Crystal, Space group, Case, Theory, DOS near E_F (about ±0.2 eV) [states/eV per atom], E_strain [meV atom⁻¹], Direction-averaged in-plane stress σ_ip (positive for tension) [GPa]
Cd2SSe, I41/amd, -1.5% biaxial strain in the (001) plane, DFT (PBEsol), 0.213, 4.457, -2.366